The H_i–Va_O pair in monoclinic zirconia (space group P2_1/c, No. 14) (charge -2, spin 1/2, on the O site with 4 Zr at a mean 2.21 Å, about C1 symmetry, nucleus: Zr with 6 O at 2.08 to 2.27 Å, 3.44 Å from the atom with the most spin) was studied in PBEsol on HSE06 geometries (remark: hardly checked against measurements for such a metal; much of the isotropic part may be the PAW potential's error; the isotropic part is numerically unsure by about 3 MHz; the orbital term is left out, and may be large; the isotropic part lacks core polarization), where its a_iso(⁹¹Zr) equals -15.6 MHz.